Computed values

ZrSn3Se6Te2 (P1) by r²SCAN+D3(BJ) (remark: doubtful: it includes the strain energy of another functional's geometry) => excess enthalpy over a mechanical mixture of Cc Zr2Se3Te and Cc Sn2Se3Te 43.70 meV/atom
Zr3SnSe6Te2 (P1) by r²SCAN+D3(BJ) (remark: doubtful: it includes the strain energy of another functional's geometry) => excess enthalpy over a mechanical mixture of Cc Zr2Se3Te and Cc Sn2Se3Te 35.43 meV/atom